Simulation summary

1. tetragonal Sc$_{2}$FeS$_{4}$ in I4$_{1}$/amd: optB88-vdW density of states within about 0.4 eV of the Fermi level 0.472 states/eV per atom, spin polarisation near the Fermi level -93.38 %, largest spin moment on one atom 3.180 μB
2. YbSn$_{3}$, (111)-oriented slab, ca. 11 Å thick, outermost tin exchanged for lead: MVS work function 3.6 eV
3. marcasite-type ruthenium dinitride, Cd at the Ru position (CdRu), 1/8 substitution: r²SCAN+SOC (remark: doubtful: it includes the strain energy of another functional's geometry) substitution energy 1.4 eV
4. SrRh2O6 in P-31m: DFT (r2SCAN) volume 14 Å³ per atom
5. rhombohedral La$_{4}$AuAg$_{2}$Ga(11$\bar{2}$0) in R$\bar{3}$m, film thickness 7.9 Å: sX-LDA density of states within about 0.2 eV of the Fermi level 1.017 states/eV per atom
6. monoclinic Hf$_{2}$TaS$_{3}$Te$_{3}$ in Cm, nanosheet, thickness 1 layer: HSE06+D3(BJ) (remark: doubtful: it includes the strain energy of another functional's geometry) formation energy -1.0 eV per atom
7. monoclinic Ge$_{2}$Si$_{2}$C(010) in Cm, film thickness 5.4 Å: hybrid DFT (HSE06) (remark: doubtful: it includes the strain energy of another functional's geometry) surface energy 1.5 J/m²
8. orthorhombic ordered Ni$_{4}$Zn$_{1.5}$Hg$_{1.5}$Ge in Amm2: DFT (r2SCAN) volume 13 Å³ per atom
9. stannite-type copper cadmium tin selenide, Cr at the Cu position (CrCu), 1/10 substitution: MS-B86bl (remark: doubtful: the moment doesn't fit the electron count, so bands are partly filled on this k-mesh) net spin moment of the cell 4.75 μB, largest spin moment on one atom 3.991 μB
10. FeB-type zirconium monogermanide: PET-MAD-S 1.6 (machine-learned potential) volume 19 Å³ per atom
11. LaNiO6At in P312, neutral O interstitial, 27-atom cell, from the pure elements: DFT (r2SCAN) formation energy 1.7 eV
12. orthorhombic Ca$_{2}$VO$_{4}$(010) in Pbam, film thickness 9.2 Å: PBEsol+DMFT largest lasting moment of a d shell in the paramagnet 1.021 μB, largest instantaneous moment of a d shell 1.558 μB
13. rhombohedral Cs$_{4}$ZnAs$_{2}$ in R$\bar{3}$m, neutral Zn monovacancy (VZn), 28-atom supercell: DFT (r2SCAN) mean outward shift of the defect site's first shell of neighbours -0.991 Å, largest shift of a host atom 0.991 Å
14. In5P2AsSb2 in F222, Zn substituting for In (next to 4 Sb), 1 in 15: AM05 (remark: doubtful: it includes the strain energy of another functional's geometry) substitution energy 0.2 eV
15. rhombohedral Sc$_{2}$SiTe(10$\bar{1}$0) in R$\bar{3}$m, film thickness 4.5 Å: r²SCAN+SOC density of states within about 0.2 eV of the Fermi level 0.689 states/eV per atom
16. TlMnAlF6 in P312, Cl substituting for F, 1 in 18: r²SCAN+rVV10 net spin moment of the cell 15 μB, largest spin moment on one atom 4.417 μB